Formula; Case; Method; Remark; Result
amorphous As2Se3; one triplet O2 molecule, at one cell's bottleneck, centred 2.22 Å from the nearest atom of the undisturbed glass, closest contact O to As 2.83 Å, at the transition state; r2SCAN+rVV10; "a learned potential made the glass; the search can miss sites where the gas takes an electron or reacts; what the saddle joins is unconfirmed; one of the path's saddles is unconfirmed, so the barrier may be too low; the top is approximate, as no saddle converged"; "harmonic wavenumber of the guest with the glass held still (highest mode) 1480 cm-1; harmonic wavenumber of the guest with the glass held still (2nd highest mode) 160 cm-1; harmonic wavenumber of the guest with the glass held still (3rd highest mode) 140 cm-1; harmonic wavenumber of the guest with the glass held still (4th highest mode) 130 cm-1; harmonic wavenumber of the guest with the glass held still (5th highest mode) 100 cm-1"
amorphous phase of La₂Si₂O₇; one Ar atom, at one cell's bottleneck, in a ring of 3 La, 2 Si and 5 O atoms, centred 1.73 Å from the nearest atom of the undisturbed glass, closest contact Ar to La 2.68 Å, at the transition state; r2SCAN+rVV10; "a learned potential made the glass; bonds of the glass change; one of the path's saddles is unconfirmed, so the barrier may be too low"; "harmonic wavenumber of the guest with the glass held still (highest mode) 320 cm-1; harmonic wavenumber of the guest with the glass held still (2nd highest mode) 170 cm-1"